1. Mo2Ta5, (0001) film, slab thickness ca. 13 Å, Miller indices {111} referred to the underlying cubic lattice: vdW-DF-C09 work function 3.35 eV
2. Ca3Ag3As2Sb in P-62m, (10-10) surface, 6.2 Å film: GGA-PBEsol (remark: doubtful) work function 2.86 eV
3. N4TaW3(11-20) surface in P-6m2, No. 187, t_film = 7.2 Å: r²SCAN+SOC work function 4.57 eV
4. Zr2VTe6, sheet: r²SCAN (remark: doubtful) work function 5.37 eV
5. AuGa(110) surface in Pnma, No. 62, t_film = 9.3 Å: r²SCAN+SOC work function 4.43 eV
6. eta-Ni3Ti(0001) surface in P63/mmc, No. 194, t_film = 18.5 Å: DFT-LDA work function 5.15 eV
7. AgCo2F8Ni, (010) film, ≈10-Å-thick layer with the outermost F substituted by Br, indices in the ordered crystal's lattice basis: HSE work function 6.99 eV
8. AlB2-type TiB2 in P6/mmm, (10-11) surface, 6.1 Å film: GGA-PBEsol work function 4.53 eV; vs measured: TiB2 (P6/mmm): work function = 3.95 eV (probably effective work function, thermionic emission)
9. Ga4ScV2(101) surface in I4/mmm, No. 139, t_film = 8.0 Å: r²SCAN+D3(BJ)-ATM work function 4.76 eV
10. L12 AgPt3(311) surface, t_film = 5.9 Å: optB88-vdW work function 5.11 eV
11. CrNb3(110) surface in Fm-3m, No. 225, t_film = 11.2 Å: HISS work function 4.59 eV
12. AsPtSb(001) surface in P21/c, No. 14, t_film = 9.4 Å: DFT-LDA work function 4.96 eV
13. Sn (tin) in P63/mmc, No. 194, (0001)-oriented surface, hydrogen-terminated film, 22.7 Å thick: GGA-PBEsol work function 4.44 eV
14. BaPtSiSr, (11-20) film, thickness: approx. 11 Å, indexing: ordered cell: HISS+SOC work function 2.65 eV
15. Pt8Pd in I4/mmm, (110) surface, 5.9 Å film: r²SCAN work function 5.70 eV
16. MoTi5(001) surface in P-1, No. 2, t_film = 6.6 Å: r²SCAN+SOC work function 4.29 eV
17. AgSr4(010) surface in Fdd2, No. 43, t_film = 11.3 Å: EV93 work function 2.25 eV
18. Cr2AlB2 in Cmmm, (100) surface, 4.4 Å film: GGA-PBEsol work function 4.33 eV
19. AgAl4Ge2La(10-10) surface in R-3m, No. 166, t_film = 4.9 Å: HISS work function 4.55 eV
20. FeNi8Pt2, (100) film, ≈12-Å-thick layer with the outermost Pt substituted by Mn, indices in the ordered crystal's lattice basis: GGA-PBEsol work function 4.10 eV
21. Rh3CuZn2, (010) film, about 13 Å thick ({110} on the underlying cubic axes): AM05 (remark: doubtful) work function 4.71 eV
22. Ag2Al2La(100) surface in I4/mmm, No. 139, t_film = 4.5 Å: HSE work function 3.79 eV
23. Zr3Ga3Al in C2/m, (100) surface, 9.7 Å film: HSE work function 3.73 eV
24. U2Ni2In in P4/mbm, (100) surface, 3.7 Å film: GGA-PBEsol work function 3.62 eV
25. AuCaIn(100) surface in Pnma, No. 62, t_film = 7.3 Å: HSE12 work function 2.79 eV
26. La2O3-type uranium sesquinitride(0001) surface, t_film = 11.3 Å: HSEsol (remark: doubtful: this k-mesh is coarse for a metal) work function 3.81 eV
27. ScZr8(10-10) surface in P6/mmm, No. 191, t_film = 7.4 Å: HSE12 work function 4.26 eV
28. Pd2RuSc3(101) surface in P4/mmm, No. 123, t_film = 9.2 Å: AM05 work function 3.07 eV
29. In6Pd4Sr(001) surface in I-42m, No. 121, t_film = 10.0 Å: GGA-PBEsol work function 4.18 eV
30. AuPdSbSn, (11-20) film, approx. thickness 8 Å, Pb instead of the outermost Sn: optB88-vdW work function 4.53 eV
31. NbRu5(100) surface in Cmmm, No. 65, t_film = 5.7 Å: r²SCAN work function 4.69 eV
32. Mg3PdCu in Cmcm, (100) surface, 8.9 Å film: GGA-PBEsol work function 3.94 eV